{"compound": "hydroxylated m-HfO₂(1̄11) slab with 2.3 singly coordinated and 2.3 bridge-bonded OH groups per nm² of surface", "system": "Si atom (in I3Si; bonded to 3 I, and to O of the surface) of reacted SiI4 (split into I3Si (on Hf and O) and I (on Hf)), θ = 0.76 nm⁻²", "method": "PBEsol ΔSCF on r2SCAN+rVV10 geometries", "remark": "its lab check passed, but had no case like this; other products may be lower", "Si 2p3/2 core-level binding energy (CLBE, from the surface's pre-adsorption vacuum level, aligned to one measured peak) [eV]": 107.64}
{"compound": "a Ge dangling bond (backed by two Si and one Ge) near the interface of SiO2 on relaxed Si0.75Ge0.25(001)", "system": "0.9 Å into the Si0.75Ge0.25 from interface 1, total charge 0, reaction: Ge• + HF → Ge-F + H", "method": "LC-ωPBE", "remark": "one path at one site in one model; not checked against measurements", "E(separated products) − E(separated reactants) [eV]": 0.92}
{"compound": "sapphire (Al₂O₃)", "system": "As dopant on an O site, spin-polarized, total moment 0 μB at charge state +3 and 1 μB at charge state +2, not the lowest-energy structure but a metastable one at charge state +3", "method": "DFT (r2SCAN)", "remark": "it has rearranged away from the named sites; one charge is never the lowest (negative U); this method missed its lab check", "(2+/3+) charge transition level above the VBM [eV]": 2.08, "(2+/3+) charge transition level below the CBM [eV]": 5.07}
{"compound": "gas-phase oxidative addition CuCp + H2O → CuHCp(OH)", "method": "transition-state theory with Eckart tunneling on PW6B95-D3(BJ)//ωB97X-D3(BJ)", "remark": "the same calculation in ωB97M-V missed its lab check on rates; may be far slower at low pressure", "log10(k∞/cm³ molecule⁻¹ s⁻¹) at 100 °C": -24.9, "log10(k∞/cm³ molecule⁻¹ s⁻¹) at 200 °C": -22.2, "log10(k∞/cm³ molecule⁻¹ s⁻¹) at 300 °C": -20.4, "log10(k∞/cm³ molecule⁻¹ s⁻¹) at 400 °C": -19.1}
{"compound": "CN* ⟶ C* + N* on Ni₂Al₃(101̄1) with Al termination", "method": "harmonic transition-state theory on r2SCAN+rVV10//rev-vdW-DF2", "remark": "the same calculation in rev-vdW-DF2 missed its lab check on barriers", "log10 kf(200 °C) in s⁻¹": -5.2, "log10 kf(300 °C) in s⁻¹": -2.0, "log10 kf(400 °C) in s⁻¹": 0.2, "log₁₀(k_−1/s⁻¹), reverse step, per site with θ = 1 for each reacting adsorbate, T = 300 °C": -22.0}
{"compound": "MoC", "space_group": "P6̄m2", "system": "dissolved Au, rich limits from the elemental reference phases or the onset of spontaneous vacancy formation, neglecting secondary compound phases", "method": "PBEsol on r2SCAN geometries", "remark": "the same calculation in r2SCAN missed its lab check; this route is in doubt", "equilibrium activation energy Q for diffusion via C vacancies in the Mo-rich limit, measured from its lowest-energy site [eV]": 7.11, "equilibrium activation energy Q for diffusion via C vacancies in the C-rich limit, measured from its lowest-energy site [eV]": 8.46}
{"compound": "Mg₃CdTe₄", "space_group": "P4̄3m", "system": "Au at an interstitial site, ordered phase of the alloy", "method": "r2SCAN+rVV10 with HSE06 band edges", "remark": "a lower state may be missing; spin-orbit coupling matters here, and is left out; less sure for a partly filled d or f shell; the host's gap may be too narrow", "(-/+) charge transition level above the VBM [eV]": 1.97, "(-/+) charge transition level below the CBM [eV]": 0.78}
{"compound": "4H-SiC", "system": "defect pair of an Al dopant on a Si site and an O dopant on a C site, 4H polytype, charge 0, spin 1/2, on the hexagonal site of C and the quasi-cubic site of Si, about C1 symmetry, nucleus: Si with 4 C at 1.87 to 1.89 Å, 2.9 Å from the atom with the most spin, the 2nd highest in isotropic coupling's size of 3 such", "method": "hybrid DFT (HSE06)", "∫(ρ↑ − ρ↓) dV over the atom's Voronoi cell [electrons]": 0.028, "atomic s spin population ρs (PAW sphere) [electrons]": 0.003, "p-projected spin magnetization within the atom's PAW sphere [electrons]": 0.004, "d-projected spin magnetization within the atom's PAW sphere [electrons]": 0.006}
{"compound": "amorphous In-Ga-Zn-O (In:Ga:Zn = 1:2:1)", "system": "O atom (bonded to 1 Ga and 2 Zn; 2.95 Å from the defect) at an O vacancy holding one H (charge -1; as H on metal; the missing O was bonded to 1 In, 1 Ga and 1 Zn; nearest metals In at 1.6 Å, Zn at 1.9 Å, Ga at 2.1 Å, Ga at 3.1 Å and Ga at 3.3 Å)", "method": "DFT (r2SCAN)", "remark": "not checked against measurements; a learned potential made the glass; it may ionize in a larger cell; metals trap two of the electrons, and in HSE06 such forms are almost never as stable as charge +1; includes a lasting rearrangement of the glass; without the cell's charged background, about 0.2 eV higher per unit of positive charge; with the core hole its sign may differ", "O 1s BE shift (initial state only) vs. mean O BE of the defect-free film [eV]": -0.21, "O 1s binding energy shift in the initial-state approximation, relative to the same atom without the defect [eV]": 0.15}
{"compound": "rutile SnO₂", "space_group": "P4₂/mnm", "system": "W dopant on a Sn site, charge +1, spin 1/2, about D2h symmetry, nucleus: Sn with 6 O at 2.06 to 2.11 Å, 3.73 Å from the atom with the most spin, mean of 4 alike", "method": "DD-PBE0 on HSE06 geometries", "remark": "sensitive to the k-mesh; the isotropic part lacks core polarization", "¹¹⁹Sn isotropic hyperfine parameter [MHz]": -204, "anisotropic part (A∥ − a)/2 of the ¹¹⁹Sn hyperfine interaction [MHz]": -5.39}
{"compound": "single Au atom adsorbed on Mo(211)", "method": "r2SCAN+rVV10", "remark": "this method missed its lab check on barriers; the slab's magnetism may be an artefact", "lowest hopping diffusion barrier [eV]": 0.260}
{"compound": "Nd:ZrO₂ in the antipolar Pbca phase, 6.25 cation% Nd, with compensating V_O on 1.56% of O sites", "system": "in-plane lattice fixed to the polar phase's (001) plane at +2% biaxial strain, most stable orientation of this phase, one Zr₃₀Nd₂O₆₃ special quasirandom structure", "method": "DFT (LDA)", "remark": "not checked against measurements", "energy difference from the polar Pca2_1 film, E − E_film(Pca2_1) [meV per formula unit]": -17.7}
{"compound": "interstitial H near the interfaces of the HfO₂/SiO₂ stack on Si(001)", "system": "amorphous SiO₂ at its second interface with HfO₂ (interface 3), 2.8 Å into the SiO₂, with 1 O bond(s) at charge +1 and 1 Hf bond(s) at charge -1", "method": "DFT (r2SCAN)", "remark": "one site in one model; the same calculation in HSE06 missed its lab check", "Fermi energy relative to the Si VBM at which charge states +1 and -1 are equally stable [eV]": 0.38}
{"compound": "amorphous In-Ga-Zn-O (In:Ga:Zn = 1:1:4)", "system": "O atom (bonded to 3 Zn at 1.90 to 1.94 Å), defect-free quenched configuration #5", "method": "HSE06 on r2SCAN geometries", "remark": "such values missed their lab check; a learned potential made the glass", "C_Q(¹⁷O) [MHz]": 3.79}
{"compound": "NiSi2", "space_group": "Fm-3m", "system": "dissolved Au, rich limits set by the pure elements or spontaneous vacancies, ignoring other compounds", "method": "PBEsol on r2SCAN geometries", "remark": "the same calculation in r2SCAN missed its lab check", "equilibrium activation energy Q for diffusion via Si vacancies in the Ni-rich limit, measured from its lowest-energy site [eV]": 1.61, "equilibrium activation energy Q for diffusion via Si vacancies in the Si-rich limit, measured from its lowest-energy site [eV]": 2.29}
{"compound": "HCOOH adsorbed on monolayer WS₂ (freestanding)", "system": "associative (non-dissociative) adsorption at 0.72 nm⁻²", "method": "r2SCAN+rVV10", "remark": "not checked against measurements", "electronic adsorption energy ΔE_ads, exothermic negative [eV]": -0.24}
{"compound": "Ce-doped MgZnO₂ (Pmc2₁) with 3.12% of the Zn sites replaced by Ce (6.6×10²⁰ cm⁻³)", "system": "non-SOC calculation, ordered alloy host at its undoped r2SCAN lattice constants, periodic neutral impurity array", "method": "LAK on r2SCAN geometries", "remark": "not checked against measurements", "mean energy of the third-lowest majority-spin Ce f level in the conduction band (above the valence band edge) [eV]": 5.35, "bottom of the third-lowest majority-spin Ce f level in the conduction band (above the valence band edge) [eV]": 5.16, "top of the third-lowest majority-spin Ce f level in the conduction band (above the valence band edge) [eV]": 5.52, "filling of the third-lowest majority-spin Ce f level in the conduction band [%]": 0.0, "share on Ce of the third-lowest majority-spin Ce f level in the conduction band [%]": 84}
{"compound": "F-adsorbed GaAs(110) (θ = 22.2 F/nm², initially adsorbate-free surface)", "system": "removal of one surface atom as GaF3(g), surface area of 1.35 nm² per cell", "method": "RPBE//r2SCAN+rVV10", "remark": "not checked against measurements; a rebuilt layer, which a real surface needn't reach; an upper bound", "E_removal (easiest site found, any ligands from the surface) [eV]": 1.53}
{"compound": "P21/c ZrO₂ with 6.25% of the cations replaced by Ca and 6.25% by Mo", "system": "fully relaxed, single Zr₂₈Ca₂Mo₂O₆₄ SQS", "method": "HSE06 on r2SCAN+rVV10 geometries", "remark": "not checked against measurements", "HOMO energy relative to the polar Pca2_1 phase, anion-aligned [eV]": -0.03, "conduction band minimum relative to that of the polar Pca21 phase (aligned at the anions) [eV]": -0.12}
{"compound": "uncovered AlN (101̄0) crystal face", "system": "etch step *AlCl + Cl2(g) → *AlCl-Cl + Cl (on 1 Al), where Cl is shared with Al (Cl2 splitting its Cl-Cl bond; once the site has reacted with 1 Cl2), simulation cell of 0.93 nm²", "method": "r2SCAN+rVV10", "remark": "the saddle covers only a later part of the step; charges from the smooth valence density", "total Bader charge of the gas-derived atoms at the transition state [e]": -1.61}
{"compound": "SiO₂ on the basal planes of 4H-SiC", "system": "added F atom (bonded to 1 Si at 1.75 Å; 0.6 Å into the amorphous SiO2 from the interface at the Si face (0001) of 4H-SiC) at an O vacancy with added F (charge -1; 0.8 Å into the amorphous SiO2 from the interface at the Si face (0001) of 4H-SiC) in a stack", "method": "hybrid DFT (HSE06)", "remark": "one small model of the interface; the passivant doesn't stay bonded at the defect", "net charge on F from ground-state IAO population analysis [e]": -0.56}
{"compound": "a-SiO₂ on monolayer MoS₂", "system": "Si atom (bonded to 4 O at 1.57 to 1.77 Å; 3.4 Å from the defect's centre; 4.5 Å into the amorphous SiO2 from the interface) at an O vacancy (charge +2; 2.7 Å into the amorphous SiO2 from the interface) in a stack", "method": "HSE06 on HSE06+D3(BJ) geometries", "remark": "one small model of the interface; atoms move off their sites; not converged with the cell's size", "net charge on Si from ground-state IAO population analysis [e]": 1.83}
{"compound": "an O vacancy near the interface of HfO2 on In-terminated InP(001)", "system": "0.3 Å into the amorphous HfO2 from interface 1, the upper cation-terminated (001) face of InP against HfO2, at a site bonded to 1 Hf + 2 In", "method": "hybrid DFT (HSE06)", "remark": "one site in one model", "net spin magnetic moment in charge state 0 [Bohr magnetons]": 0.00, "min. Hf-In distance across vacancy (charge state 0) [Å]": 2.86}
{"compound": "antipolar Pbca-HfO₂ with 6.25% of the host cations replaced by scandium and 3.12% by tungsten", "system": "fully relaxed, single Hf₂₉Sc₂WO₆₄ SQS", "method": "r2SCAN+rVV10", "effective CN of Sc": 6.8, "mean Sc bond length [Å]": 2.163, "effective CN of Hf": 6.8, "mean Hf bond length [Å]": 2.131, "effective CN of W": 6.6, "mean W bond length [Å]": 1.983}